Calculations on F on O's site next to W on Hf's site in HfZrO4 in Pc (polar orthorhombic phase, Hf and Zr in alternate (001) planes, charge -1, spin 1, on the O site with 2 Hf and 1 Zr at a mean 2.11 Å, about C1 symmetry, nucleus: F with 1 Zr at 2.29 Å, 1 Hf at 2.30 Å, 1 W at 2.32 Å and 2 O at 2.52 to 2.58 Å, part of the defect, 2.32 Å from the atom with the most spin) with r2SCAN on HSE06 geometries (remark: in a test radical the isotropic part was over 25% off the all-electron value) yield an a$_{iso}$(¹⁹F) of 53.1 MHz and an anisotropic ¹⁹F hyperfine constant b (A∥ = a + 2b) of 7.26 MHz.
With DD-PBE0 on HSE06 geometries, we obtain for F$_{\mathrm{O}}$-F$_{\mathrm{O}}$ in rutile O$_2$Ti (charge 0, spin 1, about C2 symmetry, nucleus: F with 3 Ti at 2.12 to 2.14 Å, part of the defect, 4.06 Å from the atom with the most spin, mean of 2 alike) an a$_{iso}$(¹⁹F) of -0.04 MHz, an anisotropic ¹⁹F hyperfine constant b (A∥ = a + 2b) of 0.41 MHz and an atomic spin population (Voronoi partitioning) of 0.000 electrons.
With DD-PBE0 on HSE06 geometries, we obtain for Ca$_{\mathrm{Al}}$-F$_{\mathrm{O}}$ in corundum (Al$_2$O$_3$) (charge +2, spin 1, about C1 symmetry, nucleus: F with 2 Al at 1.84 to 2.01 Å and 1 Ca at 2.10 Å, part of the defect, 5.7 Å from the atom with the most spin) an a$_{iso}$(¹⁹F) of -0.62 MHz, an anisotropic ¹⁹F hyperfine constant b (A∥ = a + 2b) of 0.61 MHz and an atomic spin population (Voronoi partitioning) of 0.000 electrons.
Calculations on F$_{\mathrm{O}}$-Lu$_{\mathrm{Hf}}$ in m-HfO$_2$ (charge -1, spin 1/2, on the O site with 3 Hf at a mean 2.08 Å, about C1 symmetry, nucleus: F with 2 Hf at 2.16 to 2.22 Å, 1 Lu at 2.23 Å and 1 O at 2.48 Å, part of the defect, 2.16 Å from the atom with the most spin) with r2SCAN on HSE06 geometries (remark: in a test radical the isotropic part was over 25% off the all-electron value) yield an a$_{iso}$(¹⁹F) of 17.4 MHz and an anisotropic ¹⁹F hyperfine constant b (A∥ = a + 2b) of 6.19 MHz.
With r2SCAN on HSE06 geometries, we obtain for F$_{\mathrm{O}}$-Hf$_{\mathrm{Zr}}$ in monoclinic O$_2$Zr (charge 0, spin 1/2, on the O site with 3 Zr at a mean 2.09 Å, about C1 symmetry, nucleus: F with 1 Hf at 2.12 Å and 2 Zr at 2.23 to 2.29 Å, part of the defect, 2.23 Å from the atom with the most spin) (remark: in a test radical the isotropic part was over 25% off the all-electron value) an a$_{iso}$(¹⁹F) of 33.2 MHz and an anisotropic ¹⁹F hyperfine constant b (A∥ = a + 2b) of 20.6 MHz.